Calculated properties

Al3Hf2Os (P63/mmc); r2SCAN; mean density of states in a window of roughly ±0.4 eV centred on E_F: 0.576 states/eV per atom
InSSe (C2/m); r2SCAN; unit-cell parameter a: 13.85 Å; unit-cell parameter b: 3.868 Å; lattice constant c: 5.351 Å; density: 5.266 g/cm3; mean nearest-neighbour (NN) spacing: 2.540 Å; β angle of the conventional unit cell: 96.34 degrees